First-principles data

[DFT (r2SCAN)] amorphous InGaZnO4, Ga atom (bonded to 4 O at 1.83 to 1.93 Å), sample 4, generated by quenching, no defect introduced (remark: such values missed their lab check; a learned potential made the glass): gallium-71 quadrupolar coupling C_Q = 19.8 MHz, electric-field-gradient (EFG) asymmetry η = 0.40